First-principles data

compound, space group, system, theory, remark, activation energy of diffusion at a fixed vacancy concentration [eV]
AlRh, Pm-3m, "zirconium diffusing by the vacancy mechanism, on the Rh sublattice, in a pair with one Rh vacancy", RPBE on r²SCAN geometries, the same calculation in r2SCAN missed its lab check; may not be converged with the cell's size; an upper bound, 3.12
AlNi, Pm-3m, "iridium diffusing by the vacancy mechanism, starting from Ir_Al + V_Al, lowest-energy pair with Ir moved to the Ni site", PBEsol on r²SCAN geometries, "the same calculation in r2SCAN missed its lab check; a lower, disordered structure isn't counted; an upper bound", 1.89
Al3Ti, I4/mmm, "manganese diffusing by the vacancy mechanism, starting from Mn_Al + V_Al, lowest-energy pair with Mn moved to the Ti site", r²SCAN, "this method missed its lab check; a lower, disordered structure isn't counted; an upper bound", 0.88
VN, P-6m2, "scandium diffusing by the vacancy mechanism, substituting for V, as a complex with a vacant V site", PBEsol on r²SCAN geometries, the same calculation in r2SCAN missed its lab check; a structure wasn't relaxed in its final electronic state, 2.05
RhSi, Pnma, "chromium diffusing by the vacancy mechanism, substitutional on the Rh site, paired with a Rh vacancy, b < a < c setting", optB86b-vdW on r²SCAN geometries, the same calculation in r2SCAN missed its lab check; an upper bound, 2.63
TaSi2, P6222, "rhenium diffusing by the vacancy mechanism, on the Ta sublattice, in a pair with one Ta vacancy", RPBE on r²SCAN geometries, the same calculation in r2SCAN missed its lab check; an upper bound, 5.21
WSi2, I4/mmm, "zirconium diffusing by the vacancy mechanism, on the W sublattice, in a pair with one W vacancy", PBEsol on r²SCAN geometries, the same calculation in r2SCAN missed its lab check; may not be converged with the cell's size; an upper bound, 6.71
Ti2CN, I41/amd, "lithium diffusing by the vacancy mechanism, atomically ordered alloy, impurity substituting for titanium and paired with a vacant titanium site", optB86b-vdW on r²SCAN geometries, the same calculation in r2SCAN missed its lab check, 3.89
AlTi2C, P63/mmc, "yttrium diffusing by the vacancy mechanism, on the Al sublattice, in a pair with one Al vacancy", PBEsol on r²SCAN geometries, the same calculation in r2SCAN missed its lab check, 0.86
CoSi2, Fm-3m, "scandium diffusing by the vacancy mechanism, starting from Sc_Co + V_Co, lowest-energy pair with Sc moved to the Si site", RPBE on r²SCAN geometries, the same calculation in r2SCAN missed its lab check, 0.61
OsAl, Pm-3m, "Ir migration by the vacancy mechanism, on Os's site, paired with a vacancy of Os", PBEsol on r²SCAN geometries, the same calculation in r2SCAN missed its lab check; an upper bound, 3.02
Ni3Si, Pm-3m, "yttrium diffusing by the vacancy mechanism, on the Ni sublattice, in a pair with one Ni vacancy", PBEsol on r²SCAN geometries, the same calculation in r2SCAN missed its lab check, 0.59
WC, P-6m2, "iron diffusing by the vacancy mechanism, on the W sublattice, in a pair with one W vacancy", PBEsol on r²SCAN geometries, the same calculation in r2SCAN missed its lab check, 3.62
W2C, P-31m, "Fe migration by the vacancy mechanism, on W's site, paired with a vacancy of W", r²SCAN, this method missed its lab check, 2.50
HfN, Fm-3m, "Fe migration by the vacancy mechanism, on N's site, paired with a vacancy of N", r²SCAN, this method missed its lab check, 2.70
AlIr, Pm-3m, "niobium diffusing by the vacancy mechanism, on the Al sublattice, in a pair with one Al vacancy", RPBE on r²SCAN geometries, the same calculation in r2SCAN missed its lab check; may not be converged with the cell's size, 2.99
AlSc, Pm-3m, "nickel diffusing by the vacancy mechanism, on the Sc sublattice, in a pair with one Sc vacancy", optB86b-vdW on r²SCAN geometries, "the same calculation in r2SCAN missed its lab check; the whole cell distorts, so it may depend on the cell's size; may not be converged with the cell's size; an upper bound", 1.62
NiSi2, Fm-3m, "copper diffusing by the vacancy mechanism, on the Ni sublattice, in a pair with one Ni vacancy", optB86b-vdW on r²SCAN geometries, the same calculation in r2SCAN missed its lab check; an upper bound, 2.84
RuSi, Pm-3m, "Pt migration by the vacancy mechanism, on Ru's site, paired with a vacancy of Ru", PBEsol on r²SCAN geometries, the same calculation in r2SCAN missed its lab check; may not be converged with the cell's size; an upper bound, 3.63
Al3Nb, I4/mmm, "hafnium diffusing by the vacancy mechanism, on the Al sublattice, in a pair with one Al vacancy", PBEsol on r²SCAN geometries, the same calculation in r2SCAN missed its lab check; an upper bound, 1.06
Ta2N, P-31m, "chromium diffusing by the vacancy mechanism, on the Ta sublattice, in a pair with one Ta vacancy", optB86b-vdW on r²SCAN geometries, the same calculation in r2SCAN missed its lab check, 2.62
TiSi, Pnma, "Rh migration by the vacancy mechanism, on Ti's site, paired with a vacancy of Ti, axes b < c < a", PBEsol on r²SCAN geometries, the same calculation in r2SCAN missed its lab check, 2.82
Al2Pt, Fm-3m, "silicon diffusing by the vacancy mechanism, on the Al sublattice, in a pair with one Al vacancy", optB86b-vdW on r²SCAN geometries, the same calculation in r2SCAN missed its lab check, 1.22
MoSi2, I4/mmm, "potassium diffusing by the vacancy mechanism, on the Si sublattice, in a pair with one Si vacancy", optB86b-vdW on r²SCAN geometries, the same calculation in r2SCAN missed its lab check; may not be converged with the cell's size, 0.27